At the r2SCAN+rVV10 level, RbBi4Se7 [C2/m] shows a density of 6.26 g/cm³, an energy above competing phases of 24 meV/atom and a cohesive energy of 3.04 eV/atom.